DFT results

r2SCAN+U+rVV10 predicts that perovskite VNaF3 has a maximum altermagnetic spin splitting of 0.01 eV, an average AM spin splitting of 0.001 eV and an energy of the lowest non-altermagnetic order relative to the lowest altermagnetic order of 0.2 meV per magnetic atom.
DFT-r2SCAN gives In3Sr in P63/mmc, no. 194 a total magnetic moment per atom of 0.00 μ_B/atom.
DFT-r2SCAN predicts that MnPt3 in P63/mmc has a largest atom-resolved magnetic moment of 4.09 μ_B, a saturation magnetisation μ_0M_s of 0.93 T, a magnitude of the spin polarization at the Fermi level of 20 % and a FM stabilisation energy against the most favourable competing order of 27 meV per magnetic atom. As measured, MnPt3 (Cu3Au (L1_2) type, Pm-3m) has a saturation magnetisation of 0.804 T (80 K). As measured, MnPt3 (Pm-3m) has an ordered moment of 3.6 μB (for Mn).
DFT-r2SCAN gives LiPd2Pb in Fm-3m a calculated density of 10.66 g/cm3, an atomisation energy per atom of 3.58 eV per atom and a density of states at the Fermi energy of 0.40 per eV per atom.